First-principles data

## MoWVReTe8 (Cm)
DFT-LDA results
remark: doubtful: it includes the strain energy of another functional's geometry
ΔE_mix vs. Imm2 Mo2VReTe8 and Imm2 W2VReTe8: -0.621 meV/atom